DFT results

ωB97M-V//r²SCAN+rVV10 predicts that an inhibitor layer of chlorotrimethylsilane (bound by SiMe3Cl + H* → SiC3H9* + HCl) on amorphous Si3N4 with 4.3 NH2 and 4.3 NH per 100 Å² of surface (1.16 nm² periodic slab model) (remark: r2SCAN+rVV10 missed its lab check on layers' densities and losses; one patch of a glass that a learned potential made; the slab has a lower form; this layer may not form) has a differential reaction energy per molecule between coverages of 0 and 0.9 nm⁻² of 0.04 eV and a differential reaction energy per molecule between coverages of 0.9 and 1.7 nm⁻² of 0.06 eV.